Q: What does DFT (PBE) give for a (112̄0) slab of BeZnO₂ (P3m1) (4.5 Å thick)?
A: The conduction band minimum below the vacuum level is 3.55 eV.

Q: What does PBE+D3(BJ) give for a free-standing 2D crystal of TiSSe (R3m) (3-layer slab) (remark: doubtful: the smearing may have much effect on the result)?
A: The conduction band minimum below the vacuum level is 5.98 eV.

Task: estimate the DFT (PBEsol) result for a (010) slab of ordered In₀.₅Ga₀.₅N (Pmc2₁) (17.5 Å thick).
Answer: conduction band minimum below the vacuum level 4.69 eV

Task: estimate the DFT (PBE) result for a (110) slab of zinc-blende boron arsenide (8.5 Å thick).
Answer: conduction band minimum below the vacuum level 4.75 eV

Q: What does r2SCAN meta-GGA give for a (11-20) film of MgZn4S5 (about 8 Å thick (on the ordered crystal's own axes))?
A: The conduction band minimum below the vacuum level is 3.28 eV.

Q: What does HSE06 hybrid DFT give for a slab cut parallel to the (110) plane of lead sulphide (PbS) (roughly 8 Å in thickness, outermost Pb sites occupied by Sn)?
A: The conduction band minimum below the vacuum level is 3.71 eV.

Q: What does DFT (PBEsol) give for a (112̄0) slab of GaAl₂As₂Sb (P3m1) (4.1 Å thick)?
A: The conduction band minimum below the vacuum level is 3.76 eV.

Q: What does DFT (PBEsol) give for a neutral W vacancy in a sheet of WS2 (36-atom cell)?
A: The conduction band minimum below the vacuum level is 5.41 eV.

Task: estimate the DFT (PBEsol) result for a (010) slab of orthorhombic magnesium silicon nitride (6.5 Å thick).
Answer: conduction band minimum below the vacuum level 2.78 eV

Task: estimate the r2SCAN meta-GGA result for a (001) slab of cotunnite hafnium dioxide (9.8 Å thick).
Answer: conduction band minimum below the vacuum level 3.55 eV
Measurements on HfO2 (phase not stated) find an electron affinity of 2.5 eV.

Q: What does DFT (PBE) give for a (110) slab of BC₂N (P222₁) (10.2 Å thick)?
A: The conduction band minimum below the vacuum level is 5.14 eV.

Q: What does DFT-LDA give for a free-standing 2D crystal of PTeAsSe₂ (Cm) (1 monolayer) (remark: doubtful)?
A: The conduction band minimum below the vacuum level is 4.38 eV.

Q: What does r2SCAN+D3(BJ) give for a free-standing 2D crystal of BiSbTe₃ (P2/m) (2-layer slab)?
A: The conduction band minimum below the vacuum level is 4.32 eV.

Q: What does HSE06 hybrid DFT give for a slab cut parallel to the (001) plane of lead(II) selenide (PbSe) (roughly 9 Å in thickness, outermost Pb sites occupied by Mg)?
A: The conduction band minimum below the vacuum level is 4.56 eV.

Task: estimate the PW91 result for a (0001) slab of alpha-quartz beryllium fluoride (12.2 Å thick).
Answer: conduction band minimum below the vacuum level 2.51 eV

Q: What does PBE+D3(BJ) give for the (100) surface of Ga3AsSb2 (I-4m2) (8.4 Å film)?
A: The conduction band minimum below the vacuum level is 4.04 eV.

Q: What does DFT (PBE) give for a sheet of SnSSe (remark: doubtful)?
A: The conduction band minimum below the vacuum level is 5.12 eV.

Q: What does r2SCAN+D3(BJ) give for a (100) slab of MgZnHgTe₃ (Imm2) (11.2 Å thick)?
A: The conduction band minimum below the vacuum level is 3.85 eV.

Task: estimate the DFT (PBE) result for a (110) slab of tetragonal silicon disulfide (I4̄2d) (11.4 Å thick).
Answer: conduction band minimum below the vacuum level 4.31 eV

Task: estimate the PBE+D3 result for a (0001) slab of α-quartz germanium oxide (7.6 Å thick).
Answer: conduction band minimum below the vacuum level 5.48 eV

Task: estimate the DFT-LDA result for a free-standing 2D crystal of 2H-WSSe (3-layer slab) (remark: doubtful).
Answer: conduction band minimum below the vacuum level 3.64 eV

Q: What does PBE+D3(BJ) give for a sheet of WMoSe3Te (Pmn21) (2 layers) (remark: doubtful)?
A: The conduction band minimum below the vacuum level is 4.32 eV.

Q: What does HSE06@PBE give for a (001) slab of rock-salt yttrium mononitride (Fm3̄m) (12.3 Å thick)?
A: The conduction band minimum below the vacuum level is 2.57 eV.

Task: estimate the rSCAN result for the (11-20) surface of GaAlP2 (P3m1) (9.6 Å film).
Answer: conduction band minimum below the vacuum level 3.93 eV